Simulation summary

Crystal & Symmetry & Theory & Result \\
\hline
Ca$_4$CePu$_3$N$_8$ & R-3m & DFT (r2SCAN) & average Bader volume of Ca 12.5 Å3; average Bader volume of Ce 16.5 Å3; average Bader volume of Pu 16.9 Å3; average Bader volume of N 15.9 Å3 \\
Sr$_3$Ga$_3$Al$_8$ & Immm & DFT (r2SCAN) & Im ε$_{inter}$ at ħω = 3 eV 17; Im ε$_{inter}$ at ħω = 5 eV 3.7 \\
MnPd$_9$Cu$_2$ & P4/mmm & DFT (r2SCAN) & volume dependence of the magnetic moment, ∂ln m/∂ln V 1.43; bulk modulus 172 GPa \\
KBaSbS$_4$ & P2$_1$/m & r²SCAN+rVV10 & calculated VBM–CBM gap 2.24 eV \\